AuCl2 (space group P-1) / r²SCAN+rVV10 / average partial charge on gold by Bader partitioning: 0.64 e / average partial charge on chlorine by Bader partitioning: -0.32 e
La3Ga3Ge2 (space group Cmcm) / r2SCAN / average partial charge on lanthanum by Bader partitioning: 1.38 e / average partial charge on gallium by Bader partitioning: -0.61 e / average partial charge on germanium by Bader partitioning: -1.15 e
Sr-Au-Zn compound SrAuZn (space group Pnma) / r2SCAN / average partial charge on strontium by Bader partitioning: 1.37 e / average partial charge on gold by Bader partitioning: -1.32 e / average partial charge on zinc by Bader partitioning: -0.05 e
potassium indium oxide K$_5$InO$_4$ (space group Pmmn) / r2SCAN / average partial charge on potassium by Bader partitioning: 0.80 e / average partial charge on indium by Bader partitioning: 1.65 e / average partial charge on oxygen by Bader partitioning: -1.41 e
wurtzite-derived MoZn$_3$N$_4$ / r2SCAN / average partial charge on zinc by Bader partitioning: 1.16 e / average partial charge on molybdenum by Bader partitioning: 2.26 e / average partial charge on nitrogen by Bader partitioning: -1.43 e
palladium zinc phosphide Pd$_5$ZnP (space group P4/mmm) / r2SCAN / average partial charge on palladium by Bader partitioning: -0.13 e / average partial charge on zinc by Bader partitioning: 0.57 e / average partial charge on phosphorus by Bader partitioning: 0.09 e
barium strontium titanium oxide BaSr$_3$Ti$_4$O$_{12}$ (space group I4mm) / r2SCAN / average partial charge on barium by Bader partitioning: 1.56 e / average partial charge on strontium by Bader partitioning: 1.64 e / average partial charge on titanium by Bader partitioning: 2.32 e / average partial charge on oxygen by Bader partitioning: -1.31 e
barium iron selenide BaFe$_2$Se$_4$ (space group I4/m) / r2SCAN / average partial charge on barium by Bader partitioning: 1.56 e / average partial charge on iron by Bader partitioning: 0.93 e / average partial charge on selenium by Bader partitioning: -0.85 e
lanthanum nickel selenide La$_2$NiSe (space group Cmcm) / r²SCAN+rVV10 / average partial charge on lanthanum by Bader partitioning: 1.34 e / average partial charge on nickel by Bader partitioning: -1.20 e / average partial charge on selenium by Bader partitioning: -1.48 e
Ta3C2As (space group P63/mmc) / r2SCAN / average partial charge on tantalum by Bader partitioning: 1.73 e / average partial charge on carbon by Bader partitioning: -2.00 e / average partial charge on arsenic by Bader partitioning: -1.19 e
Ba$_6$As$_2$NS (space group P2$_1$/c) / r²SCAN+rVV10 / average partial charge on barium by Bader partitioning: 1.20 e / average partial charge on arsenic by Bader partitioning: -1.92 e / average partial charge on nitrogen by Bader partitioning: -1.87 e / average partial charge on sulfur by Bader partitioning: -1.50 e
RbSb$_2$Br$_7$ (space group P-1) / r²SCAN+rVV10 / average partial charge on rubidium by Bader partitioning: 0.88 e / average partial charge on antimony by Bader partitioning: 1.41 e / average partial charge on bromine by Bader partitioning: -0.53 e
MgMoN2 (space group P63/mmc) / r2SCAN / average partial charge on magnesium by Bader partitioning: 1.72 e / average partial charge on molybdenum by Bader partitioning: 1.71 e / average partial charge on nitrogen by Bader partitioning: -1.72 e
Mo-Rh-Ir compound Mo$_3$Rh$_2$Ir$_3$ (space group Immm) / r2SCAN / average partial charge on molybdenum by Bader partitioning: 0.94 e / average partial charge on rhodium by Bader partitioning: -0.30 e / average partial charge on iridium by Bader partitioning: -0.73 e
Sr3Pt4As4 (space group Pmmm) / r2SCAN / average partial charge on strontium by Bader partitioning: 1.45 e / average partial charge on platinum by Bader partitioning: -0.73 e / average partial charge on arsenic by Bader partitioning: -0.36 e
La6CS5 (space group C2/m) / r2SCAN / average partial charge on lanthanum by Bader partitioning: 1.62 e / average partial charge on carbon by Bader partitioning: -2.14 e / average partial charge on sulfur by Bader partitioning: -1.51 e
lanthanum rhodium platinum boride LaRh$_3$PtB (space group P6/mmm) / r2SCAN / average partial charge on lanthanum by Bader partitioning: 1.63 e / average partial charge on rhodium by Bader partitioning: -0.32 e / average partial charge on platinum by Bader partitioning: -0.67 e / average partial charge on boron by Bader partitioning: 0.01 e
GdLaO$_2$Br$_2$ (space group P4mm) / r²SCAN+rVV10 / average partial charge on lanthanum by Bader partitioning: 2.08 e / average partial charge on gadolinium by Bader partitioning: 2.12 e / average partial charge on oxygen by Bader partitioning: -1.35 e / average partial charge on bromine by Bader partitioning: -0.75 e
Al$_2$PtRhCo$_2$Mn$_2$ (space group P-4m2) / r2SCAN / average partial charge on manganese by Bader partitioning: 0.72 e / average partial charge on cobalt by Bader partitioning: -0.54 e / average partial charge on rhodium by Bader partitioning: -1.97 e / average partial charge on platinum by Bader partitioning: -2.29 e / average partial charge on aluminum by Bader partitioning: 1.95 e
Nb2BP (space group P63/mmc) / r2SCAN / average partial charge on niobium by Bader partitioning: 1.40 e / average partial charge on boron by Bader partitioning: -1.58 e / average partial charge on phosphorus by Bader partitioning: -1.23 e
V12FeSn3 (space group Pmmm) / r2SCAN / average partial charge on vanadium by Bader partitioning: 0.41 e / average partial charge on iron by Bader partitioning: -1.20 e / average partial charge on tin by Bader partitioning: -1.23 e
BiY$_6$As$_2$S$_3$ (space group C2/m) / r2SCAN / average partial charge on yttrium by Bader partitioning: 1.76 e / average partial charge on bismuth by Bader partitioning: -1.69 e / average partial charge on arsenic by Bader partitioning: -1.96 e / average partial charge on sulfur by Bader partitioning: -1.65 e
tantalum niobium silicide TaNbSi (space group Fmmm) / r2SCAN / average partial charge on tantalum by Bader partitioning: 0.60 e / average partial charge on niobium by Bader partitioning: 0.73 e / average partial charge on silicon by Bader partitioning: -1.33 e
Y-Ni-Bi compound YNiBi (space group P6$_3$mc) / r2SCAN / average partial charge on yttrium by Bader partitioning: 1.60 e / average partial charge on nickel by Bader partitioning: -0.67 e / average partial charge on bismuth by Bader partitioning: -0.93 e